{"compound": "Ga3AlN3P", "space_group": "P3m1", "system": "Si substituting for Ga (site 1 of 3), 16.7% Si", "method": "PBEsol", "density of states within about 0.4 eV of the Fermi level [states/eV per atom]": 0.131}